First-principles data

| Compound | Symmetry | Case | Method | Remark | Result |
|---|---|---|---|---|---|
| CsZr2N3 | No. 139 | - | HSEsol | - | theoretical smallest direct gap 1.82 eV; theoretical SOC-corrected band gap 1.76 eV; density 6.18 g/cm³; energy relative to the most stable decomposition products 52 meV per atom |
| Y2MgZrO6 | No. 14 | (11-2) facet, against: GaAs | HSE06, as a correction to r2SCAN | about 0.5 eV less on a face of like energy | IP_HSE06 7.78 eV; HSE06 electron affinity 1.54 eV |
| NiCoSn2O6 | No. 148 | - | r2SCAN+U | - | shear modulus μ 74 GPa; Young's modulus (Y) 195 GPa |
| PbS (lead monosulfide) | No. 166 | - | rev-vdW-DF2 | - | magnetization M 0.00 μ_B/atom |
| Fe2SiB2 | No. 65 | - | DFT-r2SCAN | - | heat of formation -0.13 eV per atom |
| MgIn10Se10S6 | No. 10 | - | r2SCAN+rVV10 | - | theoretical Eg 0.30 eV |
| Cs2SrF4 | I4/mmm | - | TDDFT on the F centre (PBE0, in an embedded cluster) | - | mean F-center absorption energy (TDDFT) 2.56 eV; position of the lowest-energy component of the F-center band from time-dependent DFT 2.31 eV; energy splitting ΔE of the F center's optical absorption band in TDDFT 0.77 eV |
| NiCo4Te10 | No. 12 | - | DFT-r2SCAN | - | heat of formation -0.15 eV per atom |
| Sr2AgAsTe | No. 194 | - | DFT-r2SCAN | - | high-frequency dielectric constant ε∞ (r2SCAN) 9.04 |
| Mg4TeSe3 | No. 156 | - | r2SCAN+rVV10 | - | theoretical Eg 2.28 eV |
| K24Bi7AuCl48 | P-1 | - | HSEsol | - | theoretical Eg 2.06 eV |
| KIrPtSi2 | No. 119 | - | DFT-r2SCAN | - | theoretical Eg 0.00 eV |
| CrMnSi2 | No. 4 | (102) facet | r2SCAN+rVV10 | - | γ_surf 2.28 J/m^2 |
| Co2HfGe | No. 225 | - | the RPA on formation and cohesion (on r2SCAN's orbitals) | from ferromagnetic hcp Co | formation energy in the random phase approximation -0.38 eV per atom |
| Ge11MoTe8Se4 | No. 156 | - | r2SCAN+rVV10 | - | heat of formation -0.03 eV per atom |
| Hf3SnS8 | No. 164 | - | r2SCAN+rVV10 | - | magnetization M 0.00 μ_B/atom |
| Li4Ta3Mo4Re3N16 | No. 38 | - | DFT-PBEsol | - | volume per atom 9.8 Å^3/atom |
| Li8Ba16Sc8AlSi15 | P1 | - | DFT-r2SCAN | - | theoretical Eg 0.00 eV |
| Li4Cd2SnGeO8 | No. 6 | - | HSEsol | - | heat of formation -1.77 eV per atom |
| MgBe2Te3 | No. 9 | - | DFT-HSE06 | - | theoretical Eg 3.20 eV |
| BaMgZnSe3 | Cmcm | - | r2SCAN+U, scaled to measurement | - | Mn²⁺ emission energy (r2SCAN+U) 1.87 eV |
| Mn2SbTe | I-42d | - | DFT-r2SCAN | - | density 4.81 g/cm³; energy relative to the most stable decomposition products 215 meV per atom; cohesive energy 3.02 eV per atom; electronic DOS g(EF) 0.27 per eV per atom |
| PaZrC2 | R-3m | - | DFT-r2SCAN | - | magnetization M 0.00 μ_B/atom |
| Ca3Cd2O5 | No. 71 | - | r2SCAN+rVV10 | - | density 5.31 g/cm³; energy relative to the most stable decomposition products 2 meV per atom; cohesive energy 4.86 eV per atom |